DFT results

Zr2VAl3 [No. 166], neutral antisite zirconium on the vanadium sublattice (Zr_{V}), 24-atom cell, from the pure elements
functional: r2SCAN meta-GGA
formation energy: 0.50 eV

NbSiSe [P4/nmm], neutral Se vacancy, 48-atom cell, from the pure elements
functional: SevenNet-l3i5 (machine-learned potential)
remark: doubtful: it includes the strain energy of another functional's geometry
formation energy: 2.97 eV

In3AlP2As2 [C2], neutral As vacancy, 32-atom cell, from the pure elements
functional: BEEF-vdW
remark: doubtful: it includes the strain energy of another functional's geometry
formation energy: 2.27 eV

ordered CoTeCl0.5Br0.5 [No. 25], neutral tellurium vacancy (V_{Te}) (site 2 of 2), 24-atom cell, from the pure elements
functional: rVV10
formation energy: 1.77 eV

YCu3Al2 [Cmcm], neutral Al-on-Y antisite, 24-atom cell, from the pure elements
functional: DFT-LDA
remark: doubtful: it includes the strain energy of another functional's geometry
formation energy: 2.22 eV

YHfNi2Al4 [Amm2], neutral Al-on-Ni antisite (next to 6 Al and 3 Hf), 32-atom cell, from the pure elements
functional: r2SCAN meta-GGA
formation energy: 1.78 eV

In5AlP3Sb3 [No. 8], neutral phosphorus vacancy (V_{P}) (site 2 of 3), 36-atom cell, from the pure elements
functional: HSE06 hybrid DFT
remark: doubtful: it includes the strain energy of another functional's geometry
formation energy: 2.42 eV

Nb3V2CN4 [P3m1], neutral Nb vacancy (site 3 of 3), 40-atom cell, from the pure elements
functional: DFT (PBEsol)
formation energy: 4.00 eV

Sn4Sb3Te [No. 65], neutral antimony interstitial (Sb_{i}), 32-atom cell, from the pure elements
functional: PET-MAD-S 1.6 (machine-learned potential)
formation energy: 1.72 eV

UPb2TeO8 [No. 14], neutral antisite tellurium on the lead sublattice (Te_{Pb}), 24-atom cell, from the pure elements
functional: HSE06 hybrid DFT
remark: doubtful: it includes the strain energy of another functional's geometry
formation energy: 2.63 eV

WMo3S3Te5 [Pm], neutral S vacancy (site 2 of 3), 24-atom cell, from the pure elements
functional: rVV10
formation energy: 3.33 eV

Ba3In5 [P63/mmc], neutral In vacancy (10-fold site), 32-atom cell, Ba-rich
functional: HSE06 hybrid DFT
remark: doubtful: it includes the strain energy of another functional's geometry
formation energy: 0.75 eV

ZrRu2Sn [No. 123], neutral antisite tin on the zirconium sublattice (Sn_{Zr}), 32-atom cell, from the pure elements
functional: MACE-MPA-0 (machine-learned potential)
formation energy: 1.40 eV

Ti2Ir2In [No. 127], neutral titanium vacancy (V_{Ti}), 30-atom cell, from the pure elements
functional: r²SCAN+SOC
remark: doubtful: it includes the strain energy of another functional's geometry
formation energy: 3.83 eV

Mo3S3Se2Te [No. 1], neutral oxygen interstitial (O_{i}), 36-atom cell, from the pure elements
functional: DFT (PBEsol)
remark: doubtful: it includes the strain energy of another functional's geometry
formation energy: 0.95 eV

Ca4MgAg [P4/mmm], neutral Ca interstitial, 24-atom cell, from the pure elements
functional: r2SCAN meta-GGA
formation energy: 2.07 eV

Ru2O5 [C2/m], neutral O vacancy (site 2 of 3), 28-atom cell, O-rich
functional: DFT (PBEsol)
formation energy: 2.88 eV

ordered AlP0.125As0.625Sb0.25 [No. 8], neutral antimony vacancy (V_{Sb}) (site 1 of 2), 48-atom cell, from the pure elements
functional: MS0
remark: doubtful: it includes the strain energy of another functional's geometry
formation energy: 2.73 eV

Sr2AgCu3P4 [No. 115], neutral silver interstitial (Ag_{i}), 30-atom cell, from the pure elements
functional: HSE06 hybrid DFT
remark: doubtful: it includes the strain energy of another functional's geometry
formation energy: 2.01 eV

ZrTaV2Ge2 [No. 99], neutral zirconium interstitial (Zr_{i}), 24-atom cell, from the pure elements
functional: optB86b-vdW
remark: doubtful: it includes the strain energy of another functional's geometry
formation energy: 7.79 eV

Ca2HfTaN4 [P2/m], neutral Ca vacancy (site 2 of 2), 32-atom cell, from the pure elements
functional: MACE-MPA-0 (machine-learned potential)
formation energy: 1.93 eV

La2Au3AgAl4 [No. 115], neutral lanthanum vacancy (V_{La}), 30-atom cell, from the pure elements
functional: r²SCAN+SOC
remark: doubtful: it includes the strain energy of another functional's geometry
formation energy: 4.24 eV

MgCd3SeTe3 [Amm2], neutral Te vacancy (next to 3 Cd and 1 Mg), 32-atom cell, from the pure elements
functional: HSE06 hybrid DFT
formation energy: 3.15 eV

WCoPt [Imm2], neutral W-on-Pt antisite, 27-atom cell, from the pure elements
functional: HSE06 hybrid DFT
remark: doubtful: it includes the strain energy of another functional's geometry
formation energy: 1.53 eV